CeHS in P63/mmc, hexagonal by r2SCAN meta-GGA -> average electron effective mass 0.56 m_0
CaRu2SiP in I4mm, tetragonal, Mössbauer signal from 99Ru nuclei by r2SCAN meta-GGA -> δ(Ru) relative to metallic Ru -0.37 mm/s, e²qQ for Ru 0.41 mm/s, Vzz(Ru) 5.27 ×10²¹ V/m², ruthenium electric field gradient (EFG) asymmetry parameter 0.25